formula  symmetry  system  theory  remark  result
Hf7AlN2  Fm-3m  -  PET-MAD-S 1.6 (machine-learned potential)  without LO-TO splitting  highest zone-center phonon frequency 560 cm⁻¹
A15 Nb3In  -  -  PBEsol  -  density of states within about 0.2 eV of the Fermi level 1.550 states/eV per atom
Cs4Sn2Cl4IBr3  Amm2  -  MGGAC  -  hole mass (harmonic mean over directions) 0.258 m_e; median energy of the optical transitions 7.046 eV
Mg-Pd-Au compound Mg4PdAu2  R-3m  -  HSE06  -  volume 18.8 Å³ per atom
Hf-Zr-Ag compound HfZr2Ag  P4/mmm  (110) biaxial strain, ε∥ = +2%, ε⊥ = 0  LAK  -  density of states within about 0.2 eV of the Fermi level 0.808 states/eV per atom; mean Fermi velocity 2.617 10⁵ m/s
LaHfSbO6  P312  -  MS1  -  onset of strong absorption (10 per μm) 4.748 eV; reflectance at 589 nm 11.39 %; refractive index at 589 nm 2.019; extinction coefficient at 589 nm 0.000; refractive index at 193 nm 2.431; extinction coefficient at 193 nm 0.447
Ir-Co-Rh compound Ir2Co3Rh  Pmm2  -  LDA  -  net magnetic moment 0.76 μB per atom
TiNbAlC (titanium niobium aluminum carbide)  P-6m2  -  r2SCAN  -  formation energy -0.73 eV per atom
lithium azide  R-3m  +1.12% shear, axes [0001] and [1-100]  PET-OMAD-S (machine-learned potential)  -  energy relative to the unstrained cell -0.021 meV/atom; shear stress -0.177 GPa
tetragonal Ruddlesden–Popper Ca3Mn2O7  -  -  LDA  not the ground state  density of states within about 0.4 eV of the Fermi level 0.363 states/eV per atom; spin polarisation near the Fermi level 88.64 %; largest spin moment on one atom 2.487 μB
MoSn3S8 (molybdenum tin sulfide)  P3m1  -  HSE06  -  theoretical band gap 0.00 eV
ordered Ga0.875Al0.125Se  P3m1  -  r2SCAN+D3(BJ)  -  hole mass (harmonic mean over directions) 0.372 m_e; shear modulus (Hill average) 19.52 GPa; Young's modulus (Hill average) 48.48 GPa; elastic constant C11 103.5 GPa; elastic constant C12 27.11 GPa